With DD-r2SCANH with spin-orbit coupling, we obtain for RbLi3TiS4 (P-43m) an energy by which the lowest direct gap exceeds the band gap with the DD-r2SCANH functional of 0.33 eV.
With r²SCAN, we obtain for TaCo3Ru4 (Im-3m) a ρ of 11.54 g cm⁻³, a decomposition energy ΔE_d (compound minus competing phases) of 175 meV/atom, a cohesive energy per atom of 5.87 eV atom⁻¹ and an electronic density of states at the Fermi level N(E_F) of 0.66 per eV per atom.
With r²SCAN, we obtain for La4Co3Ru (R-3m) a maximum local moment m_max of 1.58 Bohr magnetons, a magnetisation μ_0M of 0.00 T, an absolute value of the spin polarization at E_F of 0.00 % and an energy advantage of parallel spin alignment over the best alternative arrangement of -6 meV per magnetic atom.
With r2SCAN+rVV10, we obtain for VTeF (P2/m) (remark: the magnetic order is undecided) a net spin moment of 0.68 μ_B/atom.
Calculations on MnTi3N4 (Pm-3m) with GGA-PBEsol yield an incompressibility of 283 GPa.
With r²SCAN, we obtain for TiV3N4 (Cmmm) a net spin moment of 0.00 μ_B/atom.
With r²SCAN, we obtain for BaPdO2 (Pnma) a volume per atom of 18.8 Å³/atom.
With r²SCAN, we obtain for AlPO4 (aluminum phosphate) (P2_1/c) a ρ of 2.66 g cm⁻³, a decomposition energy ΔE_d (compound minus competing phases) of 27 meV/atom and a cohesive energy per atom of 5.89 eV atom⁻¹. Experimentally, AlPO4 (phase not stated) has a density of 2.56 g/cm³ (specific gravity).
Calculations on MgMn2NiAs2 (P-4m2) with r²SCAN yield a formation energy from the elements of -0.32 eV atom⁻¹.
With r²SCAN, we obtain for CaZnSnN2 (P2_1/c) a ρ of 5.70 g cm⁻³, a decomposition energy ΔE_d (compound minus competing phases) of -51 meV/atom and a cohesive energy per atom of 3.84 eV atom⁻¹.
Calculations on FeGa2Ru3O12 (Cmm2) with HSE yield a volume per atom of 10.0 Å³/atom.
With r2SCAN+rVV10, we obtain for K2SiC23N(PF6)F6 (Pm) a formation energy from the elements of -1.25 eV atom⁻¹.